First-principles data

IrCo3Mn2 (P-3m1, #164) by r²SCAN => V/N 12 Å^3/atom